DFT results

Q: What does B3LYP-D4/C-PCM give for the fifth transition state in the aqueous cleavage of the Si-O bond of SiF3-OSi(NH2)3 (a cluster model of silicon oxynitride) by H3PO4 (3 further explicit waters, etchant at 1 mol/L, associative path; at this point: Si-O breaks)?
A: The Si–O_LG distance (LG: leaving group) is 2.902 Å and the modulus of the imaginary frequency ω_i is 46 1/cm.

Task: estimate the RPBE result for C(B)-V(N) in h-boron nitride (Cs-symmetric defect with net charge +1, using measured cell parameters).
Answer: average C–N bond length over 2 bonds to the defect C 1.340 Å

Task: estimate the HSE06 on r2SCAN geometries result for an O atom (neighbours Zn at 1.89 Å (which has 4 O), In at 2.20 Å (3 O), In at 2.21 Å (6 O), In at 2.25 Å (6 O); 3.64 Å from the defect) at an O vacancy holding one H (charge 0; as H on metal; the missing O was bonded to 2 In and 1 Zn; nearest metals Zn at 1.9 Å, In at 1.9 Å, In at 2.9 Å, In at 2.9 Å and Ga at 3.2 Å) in a-In–Ga–Zn–O with cation ratio In:Ga:Zn = 4:2:3 (remark: a learned potential made the glass; this form is never the stable one in HSE06).
Answer: s-orbital spin population in the atom's PAW sphere 0.006 electrons and spin-up minus spin-down p occupancy of the atom's PAW sphere 0.077 electrons

Task: estimate the PBE0-D3(BJ)//ωB97X-D3(BJ) result for the gas-phase ligand exchange Ti(CH3)2Cp2 + Zn(C2H5)2 → Ti(C2H5)(CH3)Cp2 + Zn(C2H5)(CH3) (remark: not checked against measurements).
Answer: ΔH‡(298 K) relative to separated reactants on the singlet surface 86.4 kJ/mol

Q: What does HSE06 at r2SCAN's lattice give for Al(Zn)-P(Te) in sphalerite zinc telluride (charge state 0, C_3v symmetry) (remark: the defect has a further local mode, which wasn't calculated; further local modes may be missing)?
A: The Al–P bond length at the defect (64-site supercell, single k-point) is 2.337 Å.

Task: estimate the HSE06-D3(BJ)//r2SCAN+rVV10 result for the reaction SiCl4(g) + H* → SiCl3* + HCl(g) (exchange with a surface group; the two bonds swap partners) at a surface Sn atom next to Ge on Ge(001)-(2×1)-H surface (surface supercell of 2.56 nm²) (remark: not checked against measurements).
Answer: reaction energy after desorption of the gaseous product, relative to the separated reactants 0.00 eV

Task: estimate the r2SCAN+rVV10//rev-vdW-DF2 result for the reaction RuCl2(CO)3* → RuCl2(CO)2* + CO* on Ru/Si-terminated CsCl-type RuSi(110) precovered with 16.5 Ru per nm² (A = 0.97 nm²) (remark: the same calculation in rev-vdW-DF2 missed its lab check on clean surfaces' barriers; the surface itself rearranges; the program warned about an electronic state).
Answer: transition-state energy relative to the gas-phase reactant -6.46 eV and TS energy shift, covered minus clean surface, gas-referenced -3.57 eV

Q: What does LAK on r2SCAN geometries give for an O atom (bonded to 3 Ga; to 1 In and 2 Ga without the defect; 3.76 Å from the defect) at an O vacancy with two H 4.0 and 5.8 Å away (charge +2; as one H on metal and a hydroxyl; the missing O was bonded to 3 Ga; the metals nearest to the vacant site are Ga at 2.1 Å, Ga at 2.2 Å, Ga at 2.6 Å, Ga at 2.8 Å and Ga at 3.0 Å) in amorphous indium gallium oxide with an atomic In:Ga ratio of 1:5 (remark: such values missed their lab check; a learned potential made the glass; includes a lasting rearrangement of the glass)?
A: The ¹⁷O QCC (C_Q) is 5.49 MHz.